First-principles data

Compound, Symmetry, System, Method, Remark, Result
4H-SiC, P63mc, "interstitial Au, net spin 1 μB at charge 0 and 0 μB at charge -1, in a metastable form at charge 0", DFT (r2SCAN), one charge is never the lowest (negative U), mass-weighted displacement ΔQ between the charge states (0/-1) 1.62 amu^½ Å; largest displacement of an atom between the charge states (0/-1) 0.13 Å
monoclinic HfO2, P21/c, "Si on Hf's site, net spin 1 μB at charge +1 and 0 μB at charge 0", DFT (r2SCAN), -, mass-weighted displacement ΔQ between the charge states (+1/0) 3.04 amu^½ Å; largest displacement of an atom between the charge states (+1/0) 0.25 Å
alpha-quartz SiO2, P3221, "interstitial Cu, net spin 1 μB at charge 0 and 0 μB at charge -1, in a metastable form at charge -1", DD-r²SCAN, one charge is never the lowest (negative U), mass-weighted displacement ΔQ between the charge states (0/-1) 3.02 amu^½ Å; largest displacement of an atom between the charge states (0/-1) 0.28 Å
β-Ga2O3, C2/m, "N on O's site, on the O site with 3 Ga neighbours at a mean 1.91 Å, net spin 1 μB at charge +2 and 0 μB at charge +1, in a metastable form at charge +1", DD-r²SCAN, -, mass-weighted displacement ΔQ between the charge states (+2/+1) 4.55 amu^½ Å; largest displacement of an atom between the charge states (+2/+1) 0.45 Å